Simulation summary

crystal, symmetry, experiment, method, modulus of rigidity [GPa], elastic modulus (E) [GPa], Poisson ratio (ν), density ρ [g cm⁻³], bulk modulus [GPa], universal anisotropy
Ir3 Pt1, P4/mmm, -, DFT-r2SCAN, 180, 460, 0.28, 22.1, 346, 0.12
Ho5 Ni2 Sb1, I4/mcm, -, DFT-r2SCAN, 25.7, 68.6, 0.34, 9.36, 70.0, 0.71
Cu1 Ni1, I4_1/amd, "Cu0.5Ni0.5 (alloy, Fm-3m): Young's modulus 200 GPa (film, homogeneous annealed foil, (111) texture, in-plane, microtensile test)", DFT-r2SCAN, 73.7, 196, 0.33, 9.29, 188, 1.7
Fe2 La2 O3 S2, I4/mmm, -, DFT-r2SCAN, 49.8, 127, 0.28, 5.70, 88.6, 0.52
La4Ni3Au, Pmm2, -, DFT-r2SCAN, 15.0, 41.6, 0.39, 8.02, 61.6, 0.63
Co4 In1 Ti5, P4/mmm, -, DFT-r2SCAN, 71.0, 182, 0.28, 6.75, 137, 0.42
MgMnGa2O6, R3, -, r²SCAN+U, 104, 268, 0.28, 5.42, 205, 0.13
Ca1 F5 Ru1, P2_1/c, -, DFT-r2SCAN, 25.2, 65.4, 0.30, 3.86, 50.4, 3.7